Computed values

| Formula | Symmetry | Case | Functional | RPA mean reaction energy for full N2 release [eV per molecule] |
|---|---|---|---|---|
| Mg3WN4 | #31 | reaction: emptying_N2 | the RPA on a reaction (on r²SCAN's orbitals) | 3.81 |